DFT results

[RPBE on rescaled r²SCAN geometries] orthorhombic zirconium disilicide (space group Cmcm), V_Si–C complex, Si vacancy plus C, lowest of the inequivalent sites, 2 Si in the first shell, vacancy formation energy included, C reference CH4 minus released H2, removed Si relative to pure Si (remark: not checked against measurements): E_sol (no ZPE) = 3.47 eV, solution energy including r2SCAN zero-point energy = 2.89 eV